First-principles data

According to hybrid DFT (HSE06), intermetallic ZrCoNi₄ (space group F4̄3m, no. 216) (at 2.5 GPa) has a theoretical bandgap of 0.0 eV.
According to TPSS, intermetallic ScRhAu₂ (space group P4/mmm, no. 123) (remark: doubtful) has an average Fermi velocity of 4.339 10⁵ m/s.
According to DFT (PBEsol), intermetallic Sn₂CuIn (space group P4/mmm, no. 123) has an elastic stiffness coefficient c13 of 60.34 GPa, an elastic stiffness coefficient c33 of 60.74 GPa, an elastic stiffness coefficient c44 of 11.46 GPa and a Poisson's ratio (Hill) of 0.460.
At the hybrid DFT (HSE06) level, Pb₅SeTe₄ (space group C2/m, no. 12) ((010) biaxial strain, ε = +2%) shows an a of 15.41 Å, a b of 4.500 Å, a unit cell dimension c of 11.39 Å, a calculated density of 7.851 g/cm^3, an average nearest-neighbor distance of 3.211 Å and a d_min(Se–first shell) of 3.136 Å.
According to r2SCAN+SOC, intermetallic Mg₂CuAl (space group Amm2, no. 38) has a density of states within about 0.2 eV of the Fermi energy of 0.299 states/eV per atom and an average Fermi velocity of 9.260 10⁵ m/s.
According to DFT (r2SCAN), intermetallic PdIn₂ (space group P4/nmm, no. 129) has a density of states within about 0.2 eV of the Fermi energy of 0.249 states/eV per atom, a polarization-averaged intraband plasma energy of 6.009 eV, a Drude ħω_p (ab-plane component) of 6.875 eV, an intraband plasma energy for polarisation parallel to the c axis of 3.716 eV, a bulk resistivity × MFP, directional mean of 15.55 10⁻¹⁶ Ω m² and a product of resistivity and electron mean free path in the ab plane of 12.29 10⁻¹⁶ Ω m².
According to DFT (r2SCAN), SrSnS₃ (strontium tin sulfide) (space group R3̄c, no. 167) has a volume of 24 Å^3/atom.
According to DFT (r2SCAN), Mg3PdAl3Ge2 (space group P-62m) has a formation energy per atom of -0.4 eV per atom.
According to r2SCAN+SOC, IrRu7 (space group Fm-3m) has a theoretical bandgap of 0.0 eV.
According to DFT (PBEsol), dizirconium silicide (Zr₂Si) (space group I4/mcm, no. 140) ((001) biaxial strain, ε = -1.6%) (remark: without LO-TO splitting) has a highest optical phonon frequency at Γ of 355 cm-1.
According to PET-MAD-S 1.6 (machine-learned potential), CsAgPo (space group P4/nmm, no. 129) ((001) biaxial strain, ε = +3%) has a lowest optical phonon frequency at Γ (imaginary shown as negative) of 14.49 cm-1.
At the hybrid DFT (HSE06) level, VIr2Zn (space group P4/mmm) (-1% biaxial strain in the (001) plane) shows a lowest optical phonon frequency at Γ (imaginary shown as negative) of 76.48 cm-1.
At the DFT (r2SCAN) level, Mo₂SnN (molybdenum tin nitride) (space group R3m, no. 160) shows a calculated density of 9.097 g/cm^3, an average nearest-neighbor distance of 2.312 Å, an a of 3.237 Å, a unit cell dimension c of 19.59 Å and a Mo-site bond length averaged over the 3 nearest neighbours of 2.118 Å.
At the DFT (r2SCAN) level, Ba₄SeTe₃ (space group Cmmm, no. 65) shows a volume of 42 Å^3/atom.
According to r2SCAN+D4, Mg₃Zn₃S₂Se₂Te₂ (space group P1, no. 1) has an energy relative to the composition-weighted average of Zn₃SSeTe and Mg₃SSeTe in their Cm forms of 22.65 meV per atom.
At the hybrid DFT (HSE06) level, intermetallic MgScTi (space group P3m1, no. 156) (with the lattice vectors of MgScZr) (remark: without LO-TO splitting) shows a highest optical phonon frequency at Γ of 235 cm-1.